Simulation summary

Compound  Space group  Case  Theory  Result
monoclinic Ag₂CdGeS₂Se₂  C2  -  PET-MAD-S 1.6 (machine-learned potential)  bulk modulus B 50 GPa
rhombohedral Ti-Mo-Pd-Al compound Ti₃Mo₃PdAl  R3  -  DFT (PBEsol)  formation energy -0.27 eV/atom
rhombohedral K₃ScCl₆ (potassium scandium chloride)  R3̄  +2.4% uniaxial strain parallel to [0001]  MACE-MPA-0 (machine-learned potential)  lowest zone-centre optic mode frequency (negative when imaginary) 44.09 cm^-1
NaSrP  R-3m  -  DFT (PBEsol)  calculated minimum vertical band gap 0.904 eV